DFT results

HfRuNiSi2 [I-4m2]
functional: DFT-HSE06
remark: doubtful: it includes the strain energy of another functional's geometry
energy of formation: -0.8 eV/atom

antimonselite (Sb$_{2}$Se$_{3}$), 2D form, layer number N = 1
functional: HSE06@PBE
electron affinity: 4.2 eV
expt.: Sb2Se3 (Pnma): electron affinity 4.15 eV

tetragonal RhIr$_{2}$Nb [P4/mmm], neutral antisite Rh on the Ir sublattice, 32-atom supercell
functional: DFT-r2SCAN
mean outward shift of the defect site's first shell of neighbours: 0.000 Å
largest shift of a host atom: 0.006 Å

tetragonal YBaB$_{12}$ [P4/mmm], neutral native Y interstitial, 28-atom supercell
functional: optPBE-vdW
density of states within about 0.4 eV of the Fermi level: 0.159 states/eV per atom

rhombohedral Zn$_{4}$Cd$_{3}$S$_{3}$Te$_{4}$ [R3m], Se replacing S (site 2 of 3), 1 out of 9
functional: DFT-HSE06
remark: doubtful: it includes the strain energy of another functional's geometry
substitution energy: 0.0 eV

orthorhombic Zn$_{13}$Au$_{3}$ [Amm2]
functional: HSEsol
density of states within about 0.4 eV of the Fermi level: 0.266 states/eV per atom

tetragonal InCuAg$_{2}$Se$_{4}$ [I$\bar{4}$2m]
functional: DFT-PBEsol
volume: 22 Å³/atom

Y3AlInN5 [Imm2]
functional: DFT-PBEsol
energy of formation: -1.2 eV/atom

Ti3MoAl2 [P-3m1]
functional: EAM (force field)
lowest optical phonon at the zone centre (negative if imaginary): 101.3 cm⁻¹

tetragonal Ru$_{2}$LaGeP [I4mm]
functional: HSEsol
density of states within about 0.4 eV of the Fermi level: 0.323 states/eV per atom

PtTe$_{2}$, Ti replacing Pt in a sheet, 1 out of 12
functional: PET-OMat-S (machine-learned potential)
remark: doubtful
substitution energy: -0.4 eV

3R graphite (C), substitutional P, 1 out of 50
functional: r2SCAN+rVV10
lattice constant a: 2.471 Å
lattice constant c: 10.30 Å

rhombohedral SnGe$_{3}$(11$\bar{2}$0) surface [R$\bar{3}$], film thickness 10.3 Å
functional: BLYP
work function: 4.2 eV

monoclinic AlPd$_{8}$Fe$_{2}$(001) surface [C2/m], film thickness 17.4 Å
functional: EAM (force field)
surface energy: 1.9 J/m2

monoclinic CuP$_{2}$(001) surface [P2$_{1}$/c], film thickness 13.7 Å
functional: DFT-r2SCAN
mean distance to the nearest neighbour: 2.203 Å
distance between the film's outermost nuclei: 12.79 Å
shortest distance between two atoms: 2.135 Å

Co$_{3}$FeSc$_{2}$, (10$\bar{1}$0)-oriented film, film thickness ~8 Å, plane indexed on the ordered lattice, Zr replacing the outermost Sc atoms
functional: DFT-r2SCAN
remark: doubtful
work function: 3.5 eV

Ta2CSb2 [R-3m], Nb substituting for Ta, 1 in 14
functional: rVV10
substitution energy: -0.2 eV

rhombohedral Cd$_{6}$MgTe$_{7}$ [R3m]
functional: DFT-r2SCAN
calculated widest gap near the Fermi level: 1.310 eV
calculated gap between filled and empty levels: 1.310 eV

Ba4SbTe2Br [I4/mmm], (100) surface, 6.9 Å film
functional: HISS
calculated band gap: 1.7 eV

orthorhombic GaAl$_{2}$Ni$_{3}$Gd$_{3}$ [Amm2]
functional: DFT-r2SCAN
net moment: 2.5 μB/atom

triclinic Bi$_{2}$PdRhBa [P$\bar{1}$], Sb replacing Bi (5-fold site), 1 out of 12
functional: DFT-r2SCAN
lattice constant a: 4.911 Å
lattice constant b: 4.924 Å
lattice constant c: 10.58 Å
mean distance from the doped site to its 5 nearest neighbours: 2.673 Å
change in volume per atom: -0.595 %

RaMg2S3 [Immm], (010) surface, 10.4 Å film
functional: r2SCAN+D4
electron affinity: 2.3 eV

monoclinic Pb$_{3}$MgS$_{4}$ [C2/m]
functional: DFT-PBEsol
lattice constant a: 6.967 Å
lattice constant b: 4.032 Å
lattice constant c: 26.97 Å

orthorhombic Al$_{2}$GaRhSc$_{3}$Ge$_{2}$ [Amm2]
functional: LAK
remark: doubtful: it includes the strain energy of another functional's geometry
energy of formation: -0.8 eV/atom